Simulation summary

DFT-HSE06 gives NbMo2Si6 (space group C222, #21) (under biaxial strain of -1% in the (001) plane) a volume of 13.4 Å³ per atom.